crystal; symmetry; system; functional; remark; result
RbTi2As2; I4/mmm; -; r²SCAN; -; "volumetric mass density 4.17 g cm⁻³; cohesive energy 4.00 eV/atom; total density of states (TDOS) at EF 0.61 per eV per atom"
Al3Fe3Ba3Li5NaAs8P; Pmmn, No. 59; -; r²SCAN; -; net magnetization 0.00 μ_B/atom
LaYCrO6; P4/nmm; -; r²SCAN; -; formation enthalpy -2.81 eV/atom
PdMn; P2_1/c, No. 14; -; r²SCAN; -; "volumetric mass density 8.97 g cm⁻³; formation energy with respect to competing phases 112 meV per atom; cohesive energy 4.10 eV/atom; total density of states (TDOS) at EF 0.38 per eV per atom"
MoNb2Te4; P2_1/m, No. 11; -; r²SCAN+rVV10; -; formation enthalpy -0.30 eV/atom
LiBa2Al(BF4)2F6; R3; (0001) surface; r²SCAN; -; E_surf 0.27 J m-2
NaTiC2N4; R-3m, No. 166; -; r²SCAN; -; formation enthalpy -0.58 eV/atom
Mo5O14F2; Cm, No. 8; -; r²SCAN+rVV10; -; "volumetric mass density 4.75 g cm⁻³; formation energy with respect to competing phases 24 meV per atom; cohesive energy 5.57 eV/atom"
CoS; P6_3mc, No. 186; -; r²SCAN+rVV10; -; computed energy band gap 0.46 eV
CrBiBPTe6; P-1, No. 2; -; r²SCAN+rVV10; the magnetic order is undecided; "highest magnetic moment on any atom 3.13 Bohr magnetons; saturation magnetization 0.12 T; energy change from FM to the most stable non-FM ordering 0.0 meV per magnetic atom"
VNb3Sc2N6; P6_3/mcm, No. 193; -; PBEsol; -; compression modulus 290 GPa
Al2Ru3Mn3Y2B2; Cm, No. 8; -; r²SCAN; -; "highest magnetic moment on any atom 3.09 Bohr magnetons; saturation magnetization 0.00 T; absolute value of the spin polarization at EF 0.00 %; energy change from FM to the most stable non-FM ordering -55 meV per magnetic atom"